Calculated properties

Formula  Symmetry  Functional  ρ(300 K) [μΩ cm]
Nb2GaSb3  P-4m2, no. 115  DFT (r2SCAN)  55.3
fluorite protactinium(IV) oxide  -  DFT-PBEsol  37.1
LaCoSiH  P4/nmm, no. 129  DFT (r2SCAN)  37.9
delta-YH2  Fm-3m  DFT (r2SCAN)  16.0